The reaction O-SiMe2Cl* + H2O → O-SiMe2(OH)* + HCl (co-reactant's ligand exchange; following O-H* + SiMe2Cl2 → O-SiMe2Cl* + HCl; the grafted Si is bonded to one O of the surface) on hydroxylated α-cristobalite SiO2(101) (single silanols, 4.9 OH/nm²) (slab area 1.63 nm² per cell) was studied in r2SCAN+rVV10, where its Si-O distance at the transition state (a bond that the reaction forms) equals 1.94 Å, its H-O distance at the transition state (a bond that the reaction forms) equals 1.61 Å, its H-Cl distance at the transition state (a bond that the reaction forms) equals 2.16 Å, its O-H distance at the transition state (a bond that the reaction breaks, shorter of two) equals 0.98 Å, its O-H distance at the transition state (a bond that the reaction breaks, longer of two) equals 1.00 Å and its Si-Cl distance at the transition state (a bond that the reaction breaks) equals 2.38 Å.